4H-SiC in P63mc, Ti on Si's site next to a vacancy of Si, 4H polytype, charge -3, spin 1/2, on the hexagonal site of Si and the quasi-cubic site of Si, about C1 symmetry, nucleus: Si with 4 C at 1.83 to 1.91 Å, 1.83 Å from the atom with the most spin, the lower in isotropic coupling's size of 2 such by HSE06 (remark: the isotropic part lacks core polarization) => isotropic part of the ²⁹Si hyperfine tensor 30.9 MHz, silicon-29 dipolar hyperfine coupling constant (A∥ − A_iso)/2 0.97 MHz
diamond cubic Si, interstitial tantalum atom (Ta_i), charge +1, spin 1, about C3v symmetry, nucleus: Si with 4 Si at 2.34 to 2.46 Å and 1 Ta at 2.81 Å, 2.81 Å from the atom with the most spin, mean of 3 alike by PBEsol on HSE06 geometries (remark: the ground state is unsure; sensitive to the k-mesh; the isotropic part lacks core polarization) => isotropic part of the ²⁹Si hyperfine tensor 0.03 MHz, silicon-29 dipolar hyperfine coupling constant (A∥ − A_iso)/2 -1.50 MHz
alpha-quartz SiO2, pair made of carbon substituting for silicon and carbon substituting for silicon (CSi–CSi), charge +1, spin 1/2, about C1 symmetry, nucleus: Si with 4 O at 1.60 to 1.66 Å, 1.66 Å from the atom with the most spin by DD-PBE0 on HSE06 geometries (remark: the isotropic part lacks core polarization) => isotropic part of the ²⁹Si hyperfine tensor 42.3 MHz, silicon-29 dipolar hyperfine coupling constant (A∥ − A_iso)/2 -0.66 MHz
β-Si3N4 in P63/m, interstitial platinum atom (Pt_i), charge +1, spin 1/2, about Ci symmetry, nucleus: Si with 4 N at 1.71 to 1.77 Å, 2.8 Å from the atom with the most spin, mean of 2 alike by r2SCAN on HSE06 geometries (remark: the isotropic part lacks core polarization) => isotropic part of the ²⁹Si hyperfine tensor 4.68 MHz, silicon-29 dipolar hyperfine coupling constant (A∥ − A_iso)/2 -0.53 MHz